## the reaction SiIN(CH3)2* → N(CH3)2* + SiI* on Si-terminated Mo3Si(110)
rev-vdW-DF2 results
remark: this method missed its lab check
activation barrier from the adsorbed reactant: 0.65 eV

## polar orthorhombic HfO2 (space group Pca2₁), (111) film at +3% biaxial strain
r²SCAN+rVV10 results
remark: not checked against measurements
mean static permittivity (at fixed strain): 25.2
static permittivity normal to the film (at fixed strain): 22.7
mean optical permittivity: 4.71
static permittivity along the long axis a (at fixed strain): 20.4
static permittivity along b (at fixed strain): 27.7
static permittivity along the polar axis c (at fixed strain): 27.6

## thermal ALD of WSi2 on Si-terminated tetragonal WSi2(112) from WOCl4, then SiH3Cl, doses: 10 Pa for 2 s then 100 Pa for 10 s, with 5 s purges
a mean-field microkinetic model on optB88-vdW//rev-vdW-DF2 (worse than guessing on published processes) results
remark: this model missed its lab check; some by-products' volatility is assumed; saturation is unsure, as dense layers rebuild the surface; no growth of WSi2, with solid SiO2 favoured; that may be false, as this functional puts deposition too far uphill
net Si growth per cycle (100 °C): 0.00 atoms/nm²
net W growth per cycle (100 °C): 0.00 atoms/nm²
net Si growth per cycle (300 °C): 0.00 atoms/nm²
net W growth per cycle (300 °C): 0.00 atoms/nm²

## reaction B(CH3)3(g) + Si2H6(g) → CH3B(CH3)SiH3(g) + SiH3CH3(g)
PW6B95-D3(BJ)//ωB97X-D3(BJ) results
remark: not checked against measurements
reaction enthalpy at 298 K: 31.4 kJ/mol

## Ti(N(CH3)2)2Cp adsorbed on Si-terminated C49-TiSi2(021) (axes a < c < b)
rev-vdW-DF2 results
remark: this method missed its lab check; some starts fell apart, so it may be short-lived
formation energy (against Ti(s), CH4(g), NH3(g) and H2(g)): 5.91 eV

## elementary step SiCl3OCH3* + * → SiCl2OCH3* + Cl* on NbSi2(10-12) with Si termination
rev-vdW-DF2 results
remark: DFT didn't follow the whole path
Si-Cl distance in the transition state (breaking bond): 2.19 Å
magnitude of the transition state's imaginary frequency (rigid slab): 37 cm-1
net Bader charge on the adsorbate in the transition state: -0.43 e
zero-point correction to the forward barrier: -0.02 eV

## pristine Ru(0001), reaction MoCl5 → MoCl4* + Cl* at a full inhibitor layer of aniline (bound by aniline → C6H6N* + ½ H2; 1.9 per nm²), 1.57 nm² cell
rev-vdW-DF2//r²SCAN+rVV10 results
remark: not checked against measurements; an unconfirmed saddle; the inhibitors move aside, over an unknown barrier
transition-state energy (relative to the separated reactants): -3.82 eV
shift of the transition-state energy by the inhibitor (inhibited less uninhibited surface, each at its best site): 1.27 eV

## CH3C(CH3)C(CH3)CH3* on Al-terminated RuAl(100)
rev-vdW-DF2 results
zero-point energy change on adsorption: -0.03 eV
net Bader charge on the adsorbate: -1.47 e
work function change on adsorption (one adsorbate per 1.07 nm²): 0.42 eV
highest harmonic wavenumber of the adsorbate: 2948 cm-1

## α-cristobalite SiO2(101) with 4.9 single silanols per nm², etch step (*CH2)2(*O)SiF + HCl(g) → (*CH2)2SiClF + *OH (HCl breaking the Si-O back bond; CH2 in place of two of the site's O neighbours), 1.63 nm² cell
HSE06-D3(BJ)//r²SCAN+rVV10 results
remark: not checked against measurements
adsorption energy before reaction (negative if bound): -0.51 eV
reaction energy (from the separated reactants to the product): 0.43 eV

## an isolated pair of neutral N and Al atoms, lowest electronic state found, classical scattering by the repulsive part of the potential, by centre-of-mass energy
scalar-relativistic LDA results
remark: not checked against measurements
momentum-transfer cross section (at 100 eV): 1.81 Å²
momentum-transfer cross section (at 300 eV): 0.911 Å²
momentum-transfer cross section (at 1000 eV): 0.389 Å²
momentum-transfer cross section (at 3000 eV): 0.145 Å²

## Ru(0001)/a-SiO2/Ru(0001) stack with 1.1 extra O atoms per nm², Ru atom (bonded to 11 Ru at 2.55 to 2.75 Å; 2.6 Å from the defect's centre; 2.1 Å into the electrode from the electrode's outer plane) at a Ru vacancy (4.2 Å into the electrode from the electrode's outer plane) in a stack
PBEsol ΔSCF on r²SCAN geometries results
remark: atoms' shifts narrowly missed their lab check; one small model of the interface
difference of the Ru 3d binding energy from that of gaseous RuO4 (the solid's counted from the Fermi level, and the gas's from the vacuum level): -14.63 eV
core-level Ru 3d binding-energy shift (relative to the mean line inside the electrode without the defect): -0.04 eV
initial-state part of the Ru 3d shift (relative to the mean line inside the electrode without the defect): 0.05 eV
final-state (screening) part of the Ru 3d shift (relative to the mean line inside the electrode without the defect): -0.09 eV

## a-InGaZnO (In:Ga:Zn = 1:1:2), O atom (bonded to 1 In, 1 Ga and 2 Zn; 3.59 Å from the defect) at an O vacancy holding one H (charge -1; as H on metal; the missing O was bonded to 1 In and 2 Zn; nearest metals Zn at 1.9 Å, Zn at 2.3 Å, Zn at 2.9 Å, In at 2.9 Å and Zn at 3.3 Å)
LAK on r²SCAN geometries results
remark: such values missed their lab check; a learned potential made the glass; it may ionize in a larger cell; metals trap two of the electrons, and in HSE06 such forms are almost never as stable as charge +1; includes a lasting rearrangement of the glass
quadrupole coupling C_Q of ¹⁷O: -2.75 MHz

## a-Al2O3/SnO(001) heterostructure, model's 2 Al atoms bonded to six O in the amorphous Al2O3 in a stack
PBEsol on HSE06+D3(BJ) geometries results
remark: atoms' shifts narrowly missed their lab check; one small model of the interface; the frozen core made Al's shifts 12% off in test molecules
mean initial-state Al 2p binding-energy shift (relative to the mean line inside the amorphous Al2O3): 0.03 eV
lowest initial-state Al 2p binding-energy shift (relative to the mean line inside the amorphous Al2O3): -0.27 eV
highest initial-state Al 2p binding-energy shift (relative to the mean line inside the amorphous Al2O3): 0.32 eV

## amorphous InGaO_x (In/Ga = 3/1), O atom (bonded to 4 In at 2.06 to 2.20 Å), defect-free, quenched sample 1
r²SCAN results
remark: such values missed their lab check; a learned potential made the glass; the sign means little, as η is near 1
quadrupole coupling C_Q of ¹⁷O: -1.27 MHz
field-gradient asymmetry η: 0.93

## reaction SiCl4(g) + SiH4(g) → SiH3SiCl3(g) + HCl(g)
ωB97X-D3(BJ) results
Si-Si distance (new bond in the first product): 2.31 Å
Si-Si Mayer bond order (new bond in the first product): 0.94
Hirshfeld charge on the Si at the reaction site in the first product: 0.26 e
H-Cl distance (new bond in the second product): 1.28 Å
H-Cl Mayer bond order (new bond in the second product): 0.99

## CuAl2 (copper dialuminide) in I4/mcm, tetragonal, (112) facet, outer planes as cut: Al/Al2Cu2/Al/Al at depths of 0.0/0.7/1.3/2.1 Å, axes: 6.0 × 6.0 × 4.9 Å
RPBE//rev-vdW-DF2 results
remark: not checked against measurements
work function: 4.18 eV

## gas-phase reaction In(OH) → In + OH
PBE0-D3(BJ) results
In-O distance to the leaving ligand in the reactant: 2.022 Å
total Wiberg-Mayer bond order to the leaving ligand: 0.86
relaxed force constant of the bond that breaks: 235 N/m
Bader charge on the leaving ligand in the reactant: -0.71 e
electronic dissociation energy to unrelaxed fragments: 401 kJ/mol

## the aqueous equilibrium [Ru(C2HO4)(H2O)5]²⁺ ⇌ [Ru(C2O4)(H2O)4]⁺ + H2O + H⁺, ligand, in any protonation state: oxalate
LC-ωPBE-D3(BJ)/SMD//B3LYP-D4 with no outer waters and a literature proton hydration energy results
remark: the same calculation in ωB97M-V/SMD missed its lab check; the method's mean absolute error on like measurements is 4.1 log units
pKa at 25 °C: -8.3

## aqueous reaction H3PO4 + [In(OH)3(NH2)]⁻ → NH3 + [P(O)(OH)2(OIn(OH)3)]⁻, undissociated molecules at 1 mol/L in pure water, no explicit solvent
PBE0-D3(BJ)/SMD//B3LYP-D4 results
remark: checked against only a few measurements
Gibbs energy of reaction at 25 °C: -114.8 kJ/mol

## gaseous CF3Cl, name: chlorotrifluoromethane
r²SCAN-D4//ωB97X-D3(BJ) results
remark: this method's mean absolute error is over its lab check's limit
vertical ionization energy: 12.71 eV

## h-BN in P63/mmc, Fe on B's site
r²SCAN+rVV10 with HSE06 band edges results
remark: a charge may not be stable; this method missed its lab check
highest stable charge: 2 e

## w-ZnO:Be with Be at 41.7% of cation sites, stress-free, one quasi-random Zn28Be20O48 cell, single domain
GGA-PBEsol results
remark: not checked against measurements
elastic constant C11: 254 GPa
elastic constant C12: 124 GPa
elastic constant C13: 112 GPa
elastic constant C33: 273 GPa
elastic constant C44: 59 GPa

## [Hg(NH3)3(H2O)2]²⁺ dissolved in water, trigonal bipyramidal, singlet
B3LYP-D4/C-PCM with no outer waters results
highest harmonic wavenumber: 3843 cm-1

## gas-phase reaction Sb(OMe)3 + NH3 → Sb(NH2)(OMe)2 + MeOH
CCSD(T)//PBE0-D3(BJ) results
remark: not checked against measurements
reaction enthalpy at 298 K: 31.3 kJ/mol

## the gas-phase dissociation GaMe2(NC4H8) → GaMe(NC4H8) + CH3, ligand: pyrrolidino
ωB97M-V//ωB97X-D3(BJ) results
remark: not checked against measurements
bond dissociation energy at 0 K: 3.31 eV

## polar orthorhombic (Pca21) ZrO2 with Sc on 6.25% of the cation sites and compensating vacancies on 1.56% of the O sites, (001) film at +1% biaxial strain, one quasi-random Zr30Sc2O63 cell, lowest unconstrained path found for polarization reversal in 32 formula units
r²SCAN+rVV10 results
remark: not checked against measurements; the path passes a structure below both polar states
switching barrier: 26.1 meV per formula unit

## one additional C atom incorporated in an amorphous W2N matrix, mean over cells, at the most stable site
r²SCAN results
remark: a learned potential made the glass
distance from C to the nearest host atom: 2.07 Å
coordination number of C: 6

## Cu native-oxide surrogate, Cu2O(100) with 5.6 bridging OH per square nanometer, HfCl4 adsorbed on a full inhibitor layer of aniline (bound by aniline + OH* → C6H6N* + H2O; 4.2 per nm²), less one molecule per cell,, 1.43 nm² cell
transition-state theory on optB88-vdW//r²SCAN+rVV10 results
remark: not checked against measurements; with estimated vibrations
Arrhenius activation energy of molecular desorption (250 °C): 1.24 eV
log10 of the rate constant of molecular desorption in s⁻¹ (150 °C): 2.4
log10 of the rate constant of molecular desorption in s⁻¹ (250 °C): 5.3
log10 of the rate constant of molecular desorption in s⁻¹ (350 °C): 7.2

## P42/nmc-phase ZrO2 whose cation sites are 6.25% Ga and whose O sites are 1.56% vacant, the vacancies compensating the dopant, clamped to the polar phase's (001) plane at -2% biaxial strain, in its own lowest orientation, one quasi-random Zr30Ga2O63 cell
r²SCAN+rVV10 results
volume per cation site: 32.62 Å³
mean in-plane stress (positive if tensile): -7.1 GPa

## an O vacancy with added N near the interface of amorphous HfO2 on amorphous InGaZn4O7, 1.8 Å into the amorphous InGaZn4O7 from interface 1
HSE results
remark: one site in one model; this method missed its lab check
isotropic N-14 hyperfine coupling of the atom with the most spin (charge state +2): 36.3 MHz

## gas-phase dissociative ionization e⁻ + IrCp(C2H4)2 → IrCp(C2H4)⁺ + C2H4 + 2 e⁻
PBE0-D3(BJ)//ωB97X-D3(BJ) results
remark: not checked against measurements
thermochemical threshold energy at 0 K: 9.01 eV

## O at the Σ7 (321)[-111] symmetric tilt grain boundary in fcc Cu, interstitial, 1.05 solute atoms per nm²
r²SCAN results
shortest O-Cu distance: 1.97 Å
Bader charge of the O solute: -1.10 e
expansion normal to the boundary, relative to the clean one: 0.07 Å